Simulation summary

Measurements on BeAl2O4 (chrysoberyl, Pnma) find a band gap of 9.0 eV (single crystal). According to PBE0, cubic BeAl$_{2}$O$_{4}$ (Fd-3m) has a calculated energy gap of 9.45 eV.

At the GW (G₀W₀@HSE06) level, rhombohedral LaFeH$_{7}$ (R3m) (start: HSE06) shows a calculated energy gap of 3.33 eV.